First-principles data

PBEsol run on ZnSnCl6 [R-3] (remark: without LO-TO splitting) finished: highest-frequency Γ mode without LO–TO splitting = 302 cm⁻¹
PET-OMAD-S (machine-learned potential) run on InTeS [Cmcm, no. 63], at 3 GPa (remark: without LO-TO splitting) finished: highest-frequency Γ mode without LO–TO splitting = 254 cm⁻¹
PBEsol run on NaAgS [P4/nmm, no. 129] (remark: doubtful; without LO-TO splitting) finished: highest-frequency Γ mode without LO–TO splitting = 252 cm⁻¹
r2SCAN run on ScRhAu2 [P4/mmm, no. 123], +1.5% uniaxial strain along [110] (remark: without LO-TO splitting) finished: highest-frequency Γ mode without LO–TO splitting = 223 cm⁻¹